| Compound | Space group | Case | Method | Volume [Å³/atom] |
|---|---|---|---|---|
| Sn2BiNbO6 | R3 | +1.5% uniaxial strain along [11-20] | r2SCAN+rVV10 | 17.6 |
| Mn3Co2IrSi6 | C2/m, no. 12 | - | HSE12s | 10.6 |
| TaCr6Ge6 | P6/mmm, no. 191 | - | PET-OMat-S (machine-learned potential) | 13.8 |
| BeSe2 | Pnnm, no. 58 | at 2 GPa | r2SCAN | 17.4 |
| Mg2ZnGeO4 | C2/m | - | r2SCAN | 10.4 |
| K4InBrCl4 | Cm, no. 8 | -2.4% biaxial strain in the (001) plane | CHGNet 0.3.0 (machine-learned potential) | 32.9 |
| SrMoO3 | Imma | -0.75% uniaxial strain along [001] | PET-OMat-S (machine-learned potential) | 13.3 |
| TlGaSTe | P3m1 | - | vdW-DF-C09 | 28.8 |
| Ta3Ru | Pm-3n | - | vdW-DF-cx | 16.8 |
| LaAg3O4 | Pm-3n, no. 223 | - | PBEsol | 14.0 |
| NbMo5W3 | Imm2, no. 44 | - | SOGGA | 15.6 |
| TaWMoN3 | R3, no. 146 | +1.5% uniaxial strain along [0001] | MACE-MPA-0 (machine-learned potential) | 10.4 |
| BaPbScNbO6 | R3 | - | SevenNet-0 (machine-learned potential) | 14.3 |
| Cd3SeTe2 | I-4m2, no. 119 | - | LDA | 30.6 |
| TaMo3S5Te3 | P3m1, no. 156 | - | rev-vdW-DF2 | 20.8 |
| La3Pd4Cu4 | Immm, no. 71 | - | r2SCAN | 19.5 |